| compound | case | functional | remark | result |
|---|---|---|---|---|
| freestanding (100)-oriented antipolar Pbca HfO2 thin film with a thickness of 6 cation layers | top and bottom surfaces each with 2 H2O added per 26 Å², Miller indices of the 10.0 × 5.2 × 5.0 Å cell | HSE06 on r²SCAN+rVV10 geometries | not checked against measurements; sensitive to the arrangement of H; the k-mesh can miss a band edge | electron affinity E_vac − EC (bulk EC, avg. of both faces) 2.09 eV |
| unsupported 5-cation-layer Hf0.5Zr0.5O2 (-101) slab cleaved from the monoclinic P21/c phase | interleaved Hf and Zr atomic planes, adsorbate-free | one-shot HSE06 on r²SCAN+rVV10 orbitals and geometries | not checked against measurements; the k-mesh can miss a band edge | bulk-referenced EA on the higher-vacuum-level side of the slab 2.39 eV; E_vac − E_CBM(bulk) at the face with the lower vacuum level 2.35 eV |
| a free-standing (111) film of 8 cation layers cut from polar orthorhombic (Pca21) ZrO2 | polar axis c, bare | r²SCAN+rVV10 | not checked against measurements; the k-mesh can miss a band edge | electron affinity E_vac − EC (bulk EC, surface with positive bound polarization charge) 1.76 eV; E_vac − E_CBM(bulk) at the negative polar face 4.31 eV |
| unsupported (101) slab of rutile TiO2 (space group P42/mnm) containing 6 cation layers | (2×1) cell, 2 HF(ads)/50 Å² on each side | one-shot HSE06 on r²SCAN+rVV10 orbitals and geometries | not checked against measurements; sensitive to the arrangement of H; one-shot gaps come out too wide in this compound; the k-mesh can miss a band edge | mean electron affinity of the two faces 4.44 eV; calculated band gap (counting any surface states) 4.06 eV |